DFT-r2SCAN predicts that LaIr2Al9 intermetallic [I4_1/amd] has an elastic stiffness constant C11 of 224 GPa, an elastic stiffness constant C12 of 76.2 GPa, an elastic stiffness constant C13 of 82.7 GPa, an elastic stiffness constant C33 of 176 GPa, an elastic stiffness constant C44 of 53.8 GPa and an elastic stiffness constant C66 of 78.4 GPa. DFT-r2SCAN gives CaP [P-6m2] a G of 34.4 GPa, an E of 85.0 GPa, a Poisson's ratio of 0.23, a density of 2.43 g/cm3, a bulk modulus under hydrostatic loading of 52.9 GPa and a universal elastic anisotropy index of 0.33. DFT-r2SCAN gives Nb7B4C4 [Immm] a reflectance at 450 nm of 53 %, a reflectance at 550 nm of 57 %, a reflectance at 633 nm of 56 % and a reflectance at 650 nm of 56 %. r2SCAN shifted to the HSE06 gap predicts that Y3Sr2Ba4Sb3O18 [P1] has a refractive index at 589 nm for light polarized at 40° to a of 1.94, a refractive index for 589 nm light polarised at an angle of 39° to the b-axis of 1.94 and a refractive index at 589 nm for light polarized at 51° to a of 1.95. r2SCAN+rVV10 predicts that C22H38N2O6S2 [P-1] has an average Bader volume of C of 9.8 Å^3, an average Bader volume of H of 6.1 Å^3, an average Bader volume of O of 17.4 Å^3, an average Bader volume of N of 10.2 Å^3 and an average Bader volume of S of 5.1 Å^3. r2SCAN+rVV10 gives the 121Sb Mössbauer spectrum of Co2KSbCl8 [R-3] a Sb isomer shift relative to InSb of -10.59 mm/s, an e²qQ for Sb of 0.29 mm/s, an antimony electric field gradient (Vzz) of -0.66 ×10²¹ V/m² and an asymmetry parameter η of the Sb EFG tensor of 0.00. r2SCAN+rVV10 gives Ba2RhSn intermetallic [R3m] a Fermi-level density of states of 0.92 per eV per atom. DFT-r2SCAN predicts that Ag3ZnAl3 intermetallic [R3m] has a number of electrons in occupied 4d states per Ag atom of 9.7, a barycentre of the filled part of the Ag 4d band referenced to the Fermi energy of -5.94 eV, a number of electrons in occupied 3d states per Zn atom of 9.9, a barycentre of the filled part of the Zn 3d band referenced to the Fermi energy of -8.03 eV, a number of electrons in occupied 3p states per Al atom of 2.6 and a barycentre of the filled part of the Al 3p band referenced to the Fermi energy of -3.93 eV.